Computed values

formula; space group; case; method; remark; result
monoclinic hafnium oxide; P21/c; vacancy–tin defect pair (V_O–Sn_Hf), on the O site with 3 Hf neighbours at a mean 2.08 Å, net spin 1 μB at charge -1 and 0 μB at charge -2; HSE06 hybrid DFT; such barriers missed their lab check, and real ones can be far lower; "classical barrier to electron trapping by the defect in charge state -1, from configuration-coordinate curves 0.00 eV; activation barrier for capture of an electron at charge -1, Marcus model 0.00 eV"
gas-phase DEA channel IrCl(PF3)2 + e⁻ → IrCl(PF3)⁻ + PF3; -; -; PBE0-D3(BJ)//ωB97X-D3(BJ); "not checked against measurements; includes a large, rough spin-orbit shift"; thermochemical threshold at 0 K -0.65 eV
reaction Ru(CH3CH)Cp(CO)2* → RuCp(CO)2* + CH3CH* on Ru(10-15); -; -; r²SCAN+rVV10//rev-vdW-DF2; this method puts whole depositions too far uphill; reaction energy with each species adsorbed separately -1.44 eV
gallium zinc oxide (amorphous, 5 Ga per 1 Zn); -; Ga atom (bonded to 5 O at 1.83 to 2.18 Å), defect-free, quenched sample 1; r2SCAN meta-GGA; "such values missed their lab check; a learned potential made the glass"; "NQCC C_Q for Ga-71 23.1 MHz; η (EFG) 0.83"
Al(CH3CH(CH2)CH3)2(ad) + TiCl4(ad) → Al(CH3CH(CH2)CH3)2Cl(ad) + TiCl3(ad) on γ-TiAl(110) (Al-terminated); -; -; optB88-vdW//rev-vdW-DF2; "the same calculation in rev-vdW-DF2 missed its lab check; the program warned about an electronic state; a lower minimum lies just before the saddle"; ΔE‡ from the separately adsorbed reactants 0.40 eV
clean Si(001)-(2×1) apart from the reaction site; -; "reaction SiH2* → SiH* + H* (decomposition of an adsorbed fragment; the group's H moves to a surface Si atom that is bonded to its site) bridging neighbouring atoms of two dimers in one row (Si and Ge), 2.36 nm² cell"; rev-vdW-DF2//r²SCAN+rVV10; "not checked against measurements; a state with two lone dangling bonds may have a lower, spin-polarized form"; reaction energy (ΔE_rxn) -0.13 eV
F/NH-terminated β-Si3N4(0001) surface (6.0 F and 6.0 NH per nm²) after replacement of 2.7 N atoms per nm² with 3 F each; -; 1.50 nm² cell; r²SCAN+rVV10; "a rebuilt layer, which a real surface needn't reach; this coverage is unstable against its neighbours, or a lower structure was missed"; back bonds broken per computational cell 3
reaction of S(O)2(OH)(OOH) with SiH2(SiH3)2 in water to give H2SO4 and SiH(OH)(SiH3)2; -; undissociated molecules at 1 mol/L in pure water, no explicit solvent; ωB97M-V/SMD//B3LYP-D4; checked against only a few measurements; "ΔrG(25 °C) -421.0 kJ/mol; reaction electronic energy -427.2 kJ/mol"
dissociation of adsorbed SiClN(CH3)2 into adsorbed SiN(CH3)2 and Cl on Mo/Si-terminated tetragonal MoSi2(110); -; -; r²SCAN+rVV10//rev-vdW-DF2; the same calculation in rev-vdW-DF2 missed its lab check; activation barrier relative to the adsorbed reactant 0.57 eV
gas-phase reaction Al(nPr)3 → Al(nPr)2 + nPr; -; -; r²SCAN-D4//PBE0-D3(BJ); not checked against measurements; ΔH_diss(298 K) of the bond 297.7 kJ/mol
a Si dangling bond (backed by two N and one O) near the interface of Si2N2O on Si(001); -; 3.4 Å into the amorphous Si2N2O from interface 2, total charge 0, reaction: Si• + NH3 → Si-NH2 + H; r²SCAN + harmonic transition-state theory; "one path at one site in one model; the bonds that change differ from those named; the released atom ends up bonded, not free; only H's modes are counted; no tunnelling; not checked against measurements"; "reverse H/D kinetic isotope effect at 125 °C 2.6; reverse H/D kinetic isotope effect at 400 °C 1.8"
the reaction Al(CH3)Cl* → Al(CH3)* + Cl* on Al-terminated RuAl(100); -; -; rev-vdW-DF2; -; "Al-Cl separation at the saddle point for the dissociating bond 3.84 Å; modulus of the imaginary harmonic frequency of the transition structure on a rigid slab 16 1/cm; transition-state net Bader charge of the adsorbate 0.10 e; zero-point energy contribution to the forward activation barrier -0.02 eV"
heavily cerium-doped β-Ga2O3 (C2/m) with dopants occupying 8.33% of the gallium sites (3.2×10²¹ atoms/cm³); -; periodic array of neutral dopants, site beside 6 O, at the undoped r2SCAN lattice, no spin-orbit coupling; LAK on r²SCAN geometries; "not checked against measurements; dopant states pin the Fermi level, so the carrier count is an estimate; the valence band edge is ill-defined"; "ΔE_VBM (doped − undoped, lowest sublevel, minority spin) -0.089 eV; minority-spin spectral weight of the lowest VBM sublevel 51 %; doping-induced energy shift of the second-lowest VBM sublevel, minority spin -0.045 eV; spectral weight of the second-lowest minority-spin level derived from the valence-band edge 27 %"
dissociation of adsorbed SiFI into adsorbed SiI and an adsorbed F atom on Si-terminated MnP-type RhSi(011) (axes b < a < c); -; -; rev-vdW-DF2; not checked against measurements; reaction energy with each species adsorbed separately 0.08 eV
an isolated pair of neutral Nb atoms; -; lowest electronic state found, relative to the separate atoms; scalar-relativistic r²SCAN; not checked against measurements; "energy relative to the separated atoms at R = 0.7 Å 822.2 eV; energy relative to the separated atoms at R = 0.8 Å 503.0 eV; energy relative to the separated atoms at R = 0.9 Å 304.4 eV; energy relative to the separated atoms at R = 1 Å 182.6 eV; energy relative to the separated atoms at R = 1.1 Å 109.2 eV; energy relative to the separated atoms at R = 1.2 Å 64.62 eV"
free-standing slab model of the anatase (I41/amd) TiO2 (112) surface containing 10 cation layers; -; bare; one-shot HSE06 on r²SCAN+rVV10 orbitals and geometries; "not checked against measurements; one-shot gaps come out too wide in this compound; the k-mesh can miss a band edge"; electron affinity from the bulk CBM, averaged over both surfaces 4.81 eV
amorphous indium gallium zinc oxide with an atomic ratio of In:Ga:Zn = 3:2:1; -; "In atom (bonded to 6 O; 3.82 Å from the defect) at interstitial H (charge -1; as a hydroxyl; nearest metals Zn at 2.5 Å, Ga at 2.5 Å, In at 2.7 Å, In at 2.8 Å and Ga at 3.0 Å)"; r2SCAN meta-GGA; "such values missed their lab check, which had only other elements; a learned potential made the glass; metals trap two of the electrons, and in HSE06 such forms are almost never as stable as charge +1"; "¹¹⁵In quadrupole coupling C_Q (eQV_zz/h) 173 MHz; η (EFG) 0.67"
gaseous SnMe3(NC4H8); -; name: trimethyl(pyrrolidino)tin; ωB97X-D3(BJ); -; energy of zero-point vibrations 6.203 eV
indium gallium oxide (amorphous, 1 In per 1 Ga); -; "O atom (bonded to 3 In and 1 Ga; 3.31 Å from the defect) at interstitial H (charge -1; as H on metal; nearest metals In at 1.8 Å, Ga at 2.1 Å, In at 2.3 Å, Ga at 3.3 Å and In at 3.4 Å)"; r2SCAN meta-GGA; "such values missed their lab check; a learned potential made the glass; usually not the lowest form at this charge"; "¹⁷O quadrupole coupling constant (C_Q) 4.37 MHz; η (EFG) 0.35"
α-cristobalite SiO2(101) surface with 4.9 single silanol groups per nm²; -; band of the O-H stretch of OH bonded to Hf and Si (one mode per cell) at the reacting site before the step Hf-O-H* + SiCl4 → Hf-O-SiCl3* + HCl (earlier: HfCl4 binds at O-H and loses Cl as HCl, then H2O replaces the grafted group's Cl with OH, releasing HCl (three times)), 1.6 nm² cell; r²SCAN+rVV10; such values missed their lab check in r2SCAN+rVV10; "vibrational frequency in the harmonic approximation 3693 1/cm; Morse estimate of the anharmonic vibrational wave number 3501 1/cm; harmonic frequency with H replaced by D 2688 1/cm"
bare Mo(110); -; FC6H4NH2 adsorbed, 1.12 nm² cell; rev-vdW-DF2//r²SCAN+rVV10; this method missed its lab check on desorption; molecular adsorption energy (negative if bound) -2.98 eV
bond cleavage in CH3CH(CH3)CH3* yielding CH3C(CH3)CH3* + H* on ε-TaN(10-11) terminated by N atoms; -; -; harmonic transition-state theory on optB88-vdW//rev-vdW-DF2; the same calculation in rev-vdW-DF2 missed its lab check on barriers; "base-10 logarithm of the forward reaction rate constant in s⁻¹ at 200 °C 7.7; base-10 logarithm of the forward reaction rate constant in s⁻¹ at 300 °C 8.5; base-10 logarithm of the forward reaction rate constant in s⁻¹ at 400 °C 9.1; log10 of the reverse rate constant in s⁻¹ at 300 °C, per site at unit coverages 3.9; log10 of the reactive sticking probability at 300 °C -1.1"
SiO/Ir(211); -; -; optB88-vdW//rev-vdW-DF2; the same calculation in rev-vdW-DF2 missed its lab check; "adsorbate binding energy (negative = attractive) -3.78 eV; formation energy relative to H2O(g), SiH4(g) and H2(g) -2.55 eV"
SiGe (F-43m) with a substitutional bismuth concentration of 1.5×10²¹ cm⁻³ (6.25% of the germanium sublattice); -; ordered alloy, periodic array of neutral dopants, at the undoped r2SCAN lattice, no spin-orbit coupling; HSE06 on r²SCAN geometries; not checked against measurements; "number of free electrons per dopant atom 1; calculated undoped host band gap 1.091 eV"
the gas-phase dissociative ionization e⁻ + GeO(OH) → Ge(OH) + O⁺ + 2 e⁻; -; -; B2GP-PLYP-D3(BJ)//ωB97X-D3(BJ); not checked against measurements; thermochemical threshold at 0 K 17.58 eV
wurtzite AlN with Zn on 8.33% of the cation sites and Zr on 8.33% of the cation sites; -; (0001) film at -1% biaxial strain, one quasi-random Al40Zn4Zr4N48 cell; DFT (PBEsol); not checked against measurements; "cell parameter a 3.140 Å; cell length c 5.053 Å"
[Sb(C6H6O7)(OH)] species in an aqueous medium; -; "distorted seesaw, singlet, ligand bound by 1 alcohol O and 2 carboxyl O, protonated at carboxyl O ×2; ligand, in any protonation state: citrate"; ωB97M-V/SMD//B3LYP-D4 with no outer waters; -; "IAO net charge q(Sb) 1.68 e; intrinsic atomic orbital charge on the citrate ligand -1.14 e; hydroxide ligand IAO charge -0.54 e; maximum hydrogen IAO charge 0.433 e"
metathesis reaction B(CH3)3 + SiH2Cl2 → BCl(CH3)2 + SiH2ClCH3 in the gas phase; -; -; r²SCAN-D4//ωB97X-D3(BJ); not checked against measurements; enthalpy barrier at 298 K with respect to the free reactants on the singlet potential energy surface 158.3 kJ/mol
the gas-phase addition MoO2(acac)2 + NH3 → MoO(acac)2(NH2)(OH); -; acac: acetylacetonate; ωB97X-D3(BJ); -; "Mo Hirshfeld charge (first reactant) 0.93 e; length of the hydrogen–nitrogen bond that reacts in the second reactant 1.01 Å; Mayer bond index for the H-N bond that reacts in the second reactant 1.00"
(La, Na) co-doped Ruddlesden-Popper Sr3Ti2O7 (1 La and 1 Na on Sr sites per 2 formula units); -; lowest arrangement found, stress-free, space group P1, the ideal Ruddlesden-Popper cell's axes a ≤ b; DFT (PBEsol); "not checked against measurements; includes local shifts around the defects"; "avg. Ti polar shift ∥ a 0.004 Å; average b-axis polar displacement of titanium atoms 0.013 Å; average Ti polar off-centering along c 0.059 Å"
amorphous InGaZnO4 of low density (4.75 g/cm³); -; "O atom (bonded to 2 In and 1 Zn; to 2 In and 2 Zn without the defect; 2.31 Å from the defect) at an O vacancy (charge +2; the missing O was bonded to 2 In and 1 Ga; nearest metals In at 2.1 Å, In at 2.3 Å, Ga at 2.7 Å, Ga at 3.3 Å and Ga at 3.9 Å)"; r2SCAN meta-GGA; "such values missed their lab check; a learned potential made the glass"; "¹⁷O quadrupole coupling constant (C_Q) 3.96 MHz; η (EFG) 0.69"
zinc-blende GaP; F-43m; Zr on Ga's site, in the growth that favours it most, with chemical potentials relative to the elements of -2.99 eV for Zr and -0.91 eV for Ga; r²SCAN with HSE06 band edges; "the defect may not keep this charge in a larger cell; not checked against measurements"; E_f(q = -2, EF = E_VBM) 7.75 eV